The model's 7 Ru atoms bonded to nine Ru in the electrode in a stack of Ru/a-Al2O3/Ru junction with (0001)-oriented electrodes was studied in PBEsol on r2SCAN geometries (remark: atoms' shifts narrowly missed their lab check; one small model of the interface; the stack has a lower, rebuilt form), where its average initial-state shift of the ruthenium 3d binding energy with respect to its mean value inside the electrode equals -0.27 eV, its lowest Ru 3d binding energy shift in the initial-state approximation, relative to the average binding energy in the electrode interior equals -0.29 eV and its maximum initial-state Ru 3d core-level shift relative to the mean line inside the electrode equals -0.22 eV.

The reaction Si-Si + H2S → Si-SH + H-Si of one molecule with one Si-Si bond in hydrogenated amorphous silicon (a-Si:H) containing 10% hydrogen (H12Si108 supercell) (mean over 3 typical bonds) was studied in rev-vdW-DF2 on r2SCAN+rVV10 geometries (remark: barely checked against measurements; a learned potential made the glass; some cells of the glass have a lower form; probably about 0.2 eV too low, to judge by coupled cluster on molecules; many such bonds gave no path; at some sites the attacked bond doesn't fully break), where its ETS (vs. free gas + empty glass) equals 1.79 eV.

Within HSE06 on r2SCAN geometries, S_As at the As core of the vacancy-type Frank partial dislocation in GaAs (gallium arsenide) (space group No. 216) (Burgers vector 1/3⟨111⟩, line along ⟨110⟩, fault plane (111), lowest core structure found, one defect per 16.0 Å of line) (remark: the same calculation in r2SCAN missed its lab check in Si; the clean core has a lower form, which was corrected for; includes the potential of a charged line, which depends on the cell) is found to have a defect–dislocation binding energy for q = +1, positive for attraction of 0.85 eV.

An O atom (bonded to 1 In and 2 Ga; 2.77 Å from the defect) at interstitial H (charge -1; as H on metal; nearest metals Ga at 1.5 Å, Ga at 2.2 Å, Ga at 2.6 Å, Ga at 3.2 Å and Ga at 3.3 Å) in amorphous In-Ga-O with In:Ga = 1:5 was studied in LAK on r2SCAN geometries (remark: such values missed their lab check; a learned potential made the glass; usually not the lowest form at this charge), where its C_Q (e²qQ/h) of ¹⁷O equals 4.50 MHz.

Within r2SCAN+rVV10 on rev-vdW-DF2 geometries, an ordered monolayer of the phosphonic acid C4H11O3P (R-PO(OH)2 → RPO3H* + ½ H2, R = butyl) on bare (100) surface of TiC (3.06 molecules per nm², 2 per cell) (remark: this kind of calculation missed its lab check; such changes were mostly too negative) is found to have a work function shift ΔΦ on coating of -0.10 eV.

CaTiO3 (perovskite, 8 f.u.) with 1 Mg-for-Ti and 2 Nb-for-Ti substitutions (lowest arrangement found, stress-free, space group P1, pseudocubic axes a ≤ b ≤ c) was studied in PBEsol (remark: the same calculation in PBEsol on the r2SCAN+rVV10 structure missed its lab check), where its electronic contribution to the permittivity along a equals 5.63, its relative permittivity at optical frequencies for E ∥ b equals 5.66 and its c-axis electronic dielectric constant equals 5.55.

Ni(CH2CHCH2)2(ads) on NiSi2(111) (Si-term., 5.2 CH3/nm² preadsorbed) (1.15 nm² cell) was studied in rev-vdW-DF2, where its adsorbate net charge from Bader charge analysis equals -1.30 e, its work-function difference between the surface with and without the adsorbate equals -0.38 eV and its harmonic ν_max of the adsorbate equals 3103 1/cm.

Within r2SCAN, a near-interface Si dangling bond with three Si back-bonds at HfSiO4/Si(001) (0.6 Å into the Si from interface 1, the upper (001) face of Si against HfSiO4, total charge 0, reaction: Si-H + HF → Si-F + H2) (remark: one path at one site in one model; not checked against measurements) is found to have a ΔEIS relative to a lone neutral passivated DB and HF gas of -0.40 eV, an ETS − [E(neutral passivated site) + E(HF, gas)] of 0.90 eV, an EFS relative to isolated neutral passivated site + HF(g) of -0.69 eV and a reaction energy from isolated reactants to isolated products of -0.83 eV.

An interstitial Ca atom in 3C-gallium phosphide (in the lowest form on its migration path) was studied in r2SCAN (remark: not checked against measurements), where its principal value of the isotropic elastic dipole tensor, P, for q = +2 and EF = E_VBM (positive = expansive) equals 15.1 eV.

Within HISS, a Si vacancy near the interface of SiO2 on Si0.75Ge0.25(110) strained to Si (8.7 Å into the Si0.75Ge0.25 from interface 1, at a site bonded to 3 Ge + 1 Si) (remark: one site in one model; the same calculation in HSE06 missed its lab check) is found to have a disproportionation energy U_eff for 2 D^q → D^(q+1) + D^(q−1), q = -1 of 0.40 eV and a disproportionation energy U_eff for 2 D^q → D^(q+1) + D^(q−1), q = -2 of 0.25 eV.

Within LDA, polar Pca2₁ Hf0.5Zr0.5O2 containing Ba on 3.12% of cation sites together with compensating O-site vacancies on 1.56% of O sites ((111) film at 0% biaxial strain, one quasi-random Zr16Hf15BaO63 cell, uniform polarization reversal with oxygen crossing the cation planes, through Pbcm) (remark: the same calculation in r2SCAN+rVV10 missed its lab check; real films switch at far lower fields) is found to have an intrinsic coercive field from max. dE/dP along the path, forward switching of 18.9 MV/cm and an intrinsic coercive field from max. dE/dP along the path, backward switching of 17.6 MV/cm.

Within r2SCAN ΔSCF on r2SCAN+rVV10 geometries, a C atom (in C8H25N4Zr; bonded to 3 H and N; one of 8 alike) of reacted Zr(NMe2)4 (turned into C8H25N4Zr (with H from the slab, on O)) on Si(100)-(2×1) with every dimer capped by one OH and one H, the OH groups aligned on one side of the row (coverage 0.85 per nm²) (remark: not checked against measurements; the surface is metastable, as it has a lower form; other products may be lower) is found to have a ΔEB C 1s relative to Zr(NMe2)4 in the gas phase, C with 3 H and N neighbours, averaged over 8 atoms of -0.76 eV, an initial-state part of the C 1s shift (relative to C bonded to 3 H and N in gaseous Zr(NMe2)4, a mean over 8 such atoms) of 0.49 eV and a final-state contribution to the C 1s core-level binding-energy shift relative to C bonded to 3 H and N in gas-phase Zr(NMe2)4, averaged over 8 such atoms of -1.25 eV.

Within RPBE at r2SCAN's lattice, Fe substituting for Ga neighboring P substituting for N in wurtzite gallium nitride (space group No. 186) (charge 0, C3v symmetry, local vibrational mode: the 2nd highest of 2, mainly a stretch of Fe-P, in a phonon gap) (remark: its lab check passed, but had no case like this) is found to have an ω_harm of 437 1/cm.

Within r2SCAN-D4/SMD//B3LYP-D4, the aqueous cleavage of the Si-Sb bond of SiF3-SbH2 (a cluster model of antimony-doped silicon) by water (3 further explicit waters, in pure water, associative path) (remark: this method missed its lab check; the change with temperature is unreliable) is found to have a log10 k (Eyring, per bond, k in s⁻¹, 80 °C, pure water) of 3.5 and a log10 k (Eyring, per bond, k in s⁻¹, 160 °C, pure water) of 3.9.

O diffusion along the coincidence interface of Rh(111) with O-terminated α-quartz SiO2(0001) (matched at 13:4 surface cells, rotated by 13.9°, SiO2 strained by -1.5% and -1.5%) was studied in RPBE (remark: the same calculation in r2SCAN missed its lab check; an idealized interface; some host atoms leave their sites in the lowest form), where its relative stability of the O interstitial (energy above the lowest-energy O state there) equals 0.05 eV.

Within a mean-field microkinetic model on rev-vdW-DF2 (worse than guessing on published processes), thermal ALD of Rh on Rh(211) from Rh(acac)(cod), then O3, then H2 (doses: 10 Pa for 2 s then 100 Pa for 10 s then 100 Pa for 10 s, with 5 s purges, acac: acetylacetonate, cod: 1,5-cyclooctadiene) (remark: this model missed its lab check; every site acts as a step edge in the model; the precursor already loosens a ligand as it lands; the model has no sink for the precursor's carbon, so any that stays limits growth; saturation is unsure, as dense layers rebuild the surface; self-limited growth) is found to have a net Rh GPC at 200 °C of 1.5 atoms/nm², a net Rh GPC at 300 °C of 1.5 atoms/nm² and a net Rh GPC at 400 °C of 1.5 atoms/nm².

Within optB88-vdW//rev-vdW-DF2, the reaction Ru(acac)2(CO)2* → Ru(CH3C(O)CHC(CH2)O)(acac)(CO)2* + H* on Ru(0001) precovered with 15.7 Zn per nm² (1.59 nm² cell, acac: acetylacetonate) (remark: the same calculation in rev-vdW-DF2 missed its lab check on clean surfaces' barriers) is found to have an energy barrier for the surface reaction from the adsorbed initial state of 1.59 eV and a saddle-point energy with respect to the gaseous reactant of 0.90 eV.

Within harmonic transition-state theory on r2SCAN+rVV10//rev-vdW-DF2, cyclo[C(CH3)(SiI2)CHCHCHCH]* → cyclo[C(CH3)(SiI)CHCHCHCH]* + I* on the Sc/Si-terminated ScSi(010) surface (axes c < a < b) (remark: the same calculation in rev-vdW-DF2 missed its lab check on barriers; a pose with a barely broken bond is lower; further bonds break past the saddle) is found to have a log10 of the forward rate coefficient in s⁻¹ at 200 °C of 10.0, a log10 of the forward rate coefficient in s⁻¹ at 300 °C of 10.4 and a log10 of the forward rate coefficient in s⁻¹ at 400 °C of 10.7.

An N atom (in F2HN, which has no bond to the surface; bonded to H and 2 F; donating an H bond to N) of reacted NF3 (split into F2HN (with H from the slab, with no bond to the surface) and F (on Ti)) on NH-terminated TiN(111) (1 ML of NH on the sites of the next N layer) (coverage 1.08 per nm²) was studied in RPBE ΔSCF on r2SCAN+rVV10 geometries (remark: its lab check passed, but had no case like this; an idealized termination; other products may be lower; a charge-transfer final state, so the main line may lie higher), where its EB(N 1s) (EF = 0, calibrated to one experimental line) equals 402.23 eV and its binding energy offset of the nitrogen 1s photoemission peak from the substrate's own peak equals 5.01 eV.

Within r2SCAN ΔSCF on r2SCAN+rVV10 geometries, an O atom (in C9H21O3Ti; bonded to C and Ti; one of 3 alike) of the adsorbed product of the step Si-H* + Ti(OiPr)4 → Si-Ti(OiPr)3* + iPrOH on Si0.5Ge0.5(100)-(2×1), with one H on each dimer atom (coverage 0.82 per nm²) (remark: its lab check passed, but had no case like this; one random arrangement of the alloy; the product may have lower forms) is found to have an O 1s BE (vs. E_vac of the adsorbate-free surface, one-point calibration to experiment) of 536.08 eV.

A metal with a share of the trapped electrons at an O vacancy (charge 0) in amorphous indium gallium zinc oxide with an atomic ratio of In:Ga:Zn = 1:3:6 was studied in HSE06 on r2SCAN geometries (remark: such values missed their lab check; a learned potential made the glass; some sites may ionize in a larger cell; some sites include a lasting rearrangement of the glass), where its average magnitude of C_Q(⁶⁷Zn) over 24 such Zn sites equals 22.0 MHz, its min abs(C_Q) of ⁶⁷Zn over 24 sites where the atom is Zn equals 9.9 MHz, its maximum magnitude of the ⁶⁷Zn quadrupolar coupling constant C_Q over 24 sites where that atom is Zn equals 51.1 MHz, its ⁶⁷Zn NQCC (C_Q) magnitude scatter (1σ, N = 24 Zn sites) equals 10.3 MHz, its absolute ⁷¹Ga C_Q (mean of 31 sites where that metal is Ga) equals 21.0 MHz and its smallest magnitude of the ⁷¹Ga quadrupole coupling constant C_Q over 31 sites where the metal is Ga equals 5.7 MHz.

Within r2SCAN, a Ga atom (bonded to 5 O; 3.78 Å from the defect) at an O vacancy holding one H (charge -1; as H on metal; the missing O was bonded to 3 Ga; nearest metals Ga at 1.9 Å, Ga at 2.0 Å, Ga at 2.5 Å, Ga at 2.9 Å and Zn at 3.0 Å) in amorphous Ga-Zn-O with Ga:Zn = 5:1 (remark: not checked against measurements; a learned potential made the glass; metals trap two of the electrons; includes a lasting rearrangement of the glass; without the cell's charged background, about 0.2 eV higher per unit of positive charge; with the core hole its sign may differ) is found to have a Ga 1s binding energy shift without final-state effects, relative to the Ga average in the defect-free film of -0.49 eV and a change in the atom's initial-state Ga 1s binding energy on introducing the defect of -0.14 eV.

Within r2SCAN+rVV10, the ligand transfer O* + SOBr2 → O-SOBr* + Br*, which hands Br to a top Mg atom (originally bonded to 5 O) on bare MgO(100) (1.41 nm² cell) (remark: the ligand ends on another atom) is found to have a ZPE correction to the reaction energy (separated reactants → product) of 0.04 eV.

Interstitial He in ZrSiO4 (space group I41/amd) (in the lowest form on its migration path) was studied in r2SCAN (remark: not checked against measurements), where its minimum principal component of the elastic dipole tensor for q = 0 (positive = expansive) equals 0.4 eV, its P2 (q = 0), elastic dipole tensor eigenvalue with P1 ≤ P2 ≤ P3 (positive for expansion) equals 2.2 eV and its largest principal value of the elastic dipole tensor in charge state 0 (positive for lattice expansion) equals 6.4 eV.